Simulation summary

r2SCAN gives an O atom (bonded to 2 Ga and 1 Zn; 3.54 Å from the defect) at interstitial H (charge +1; as a hydroxyl; nearest metals Zn at 2.2 Å, Zn at 2.4 Å, In at 2.5 Å, Ga at 2.7 Å and Ga at 2.8 Å) in amorphous InGaZnO4 (remark: such values missed their lab check; a learned potential made the glass; the sign means little, as η is near 1) a ¹⁷O quadrupolar coupling constant C_Q of 3.83 MHz and an electric field gradient asymmetry parameter of 0.97.

HSE06 on r²SCAN geometries gives an O atom (bonded to 1 In and 3 Zn; 3.78 Å from the defect) at an O vacancy holding one H (charge +1; as H on metal; the missing O was bonded to 3 In and 1 Zn; nearest metals Zn at 2.0 Å, In at 2.1 Å, In at 2.2 Å, In at 2.7 Å and Zn at 2.8 Å) in amorphous indium zinc oxide with an atomic In:Zn ratio of 1:3 (remark: such values missed their lab check; a learned potential made the glass) a ¹⁷O quadrupolar coupling constant C_Q of 2.27 MHz.

r2SCAN gives an O atom (bonded to 2 Ga and 1 Zn; 3.62 Å from the defect) at interstitial H (charge +1; as a hydroxyl; nearest metals Zn at 2.4 Å, Ga at 2.5 Å, In at 2.7 Å, Zn at 2.8 Å and Ga at 3.1 Å) in amorphous In-Ga-Zn-O (In:Ga:Zn = 2:1:1) (remark: such values missed their lab check; a learned potential made the glass) a ¹⁷O quadrupolar coupling constant C_Q of 4.72 MHz and an electric field gradient asymmetry parameter of 0.53.

LAK on r²SCAN geometries predicts that an O atom (bonded to 3 Ga; 3.46 Å from the defect) at an O vacancy (charge 0; the missing O was bonded to 3 Ga; nearest metals Ga at 1.3 Å, Ga at 1.8 Å, Ga at 1.9 Å, Ga at 3.2 Å and Ga at 3.4 Å) in amorphous form of Ga$_{2}$O$_{3}$ (remark: such values missed their lab check; a learned potential made the glass; includes a lasting rearrangement of the glass) has a ¹⁷O quadrupolar coupling constant C_Q of 5.72 MHz.